Calculations on a H interstitial (H_i) in cubic yttrium(III) oxide (charge +1, atom: Y with 6 O at 2.22 to 2.36 Å and 1 H at 2.32 Å, 2.3 Å from the defect) with r²SCAN yield a QTAIM atomic charge of Y in the ground state of 2.18 e and a Bader charge difference Δq of Y (defective minus pristine crystal) of -0.02 e.

Calculations on single Y atom on freestanding pristine monolayer 1H-MoS2 (where the atom settles on the sheet) with r²SCAN+rVV10 yield a Bader partial charge of yttrium of 1.70 e, a Hirshfeld magnetic moment of Y of 0.19 μ_B, a total spin moment of the cell of 1 μ_B, a closest Y–S distance of 2.43 angstrom and a closest Y–Mo distance of 3.46 angstrom.

With r²SCAN, we obtain for Y substituting for In at an IDB*-type inversion domain boundary on (10-10) in indium(III) nitride (InN) (P6_3mc) (in the q = 0 charge state) a net atomic charge of Y from Bader analysis, site nearest the fault plane of 2.02 e, a nearest-neighbour distance of Y at the site closest to the fault plane of 2.227 angstrom, a QTAIM charge of Y at a site remote from the fault of 2.02 e, a distance between Y and its closest neighboring atom, far from the fault of 2.233 angstrom and a relaxation volume at a bulk-like site far from the fault plane of 4.9 Å3.

Calculations on isolated Y atom on defective free-standing ML 1T-HfSe2 (one V_Se, upper Se sublayer) (adatom arriving from the upper side, at its relaxed position) with r²SCAN+rVV10 yield a Bader partial charge of yttrium of 1.30 e, a closest Y–Se distance of 2.73 angstrom and a closest Y–Hf distance of 3.26 angstrom.

Calculations on an interstitial Y solute atom in hydrogen-containing amorphous silicon nitride (SiN:H, 20% H) (q = +1, mean over supercells) with r²SCAN (remark: the glass is a bond-switching model) yield a Bader charge of Y in the initial state of the migration of 2.18 e, an initial-state total magnetic moment for migration of 0 μ_B, a distance from Y to its nearest atom at the start of migration of 2.27 angstrom and a deformation energy of the glass, initial site of the hop of 6.19 eV.

With r²SCAN+rVV10, we obtain for Y single atom on defective free-standing 1H-WS2 monolayer with one missing W atom (where the atom settles on the sheet) a Bader partial charge of yttrium of 1.87 e, a Hirshfeld magnetic moment of Y of 0.02 μ_B, a total spin moment of the cell of 1 μ_B and a closest Y–S distance of 2.46 angstrom.

With r²SCAN, we obtain for an Y-on-Si substitution (Y_Si) in nickel monosilicide (NiSi) (Pnma) a partial charge on yttrium from Bader analysis of 1.58 e, an Y site moment, m(Y) of 0.0 μ_B, a trace of the relaxation volume tensor of 14.3 Å3, a nearest Y–Ni separation of 2.50 angstrom and a nearest Y–Si separation of 2.84 angstrom.

Calculations on cleavage through a sheet of Y on Cu sites in the (111) plane of Cu (Fm-3m) (4.52 Y per nm² or 1 per 4 primitive cells of the plane, neutral cell, cut between atomic planes 2.06 Å apart, with Y in the crystal before cleaving) with r²SCAN yield a partial charge on yttrium from Bader analysis of 1.60 e, a nearest Y–Cu separation of 2.499 angstrom and an expansion perpendicular to the sheet of 1.10 angstrom.